bare tungsten(110), Mo(CO)6 adsorbed on a full inhibitor layer of 1-hexyne (bound by BuCCH → C6H9* + ½ H2; 5.4 per nm²), surface cell area 1.48 nm²
functional: optB88-vdW//r2SCAN+rVV10
remark: not checked against measurements
energy of molecular adsorption, with negative values meaning bound: -0.59 eV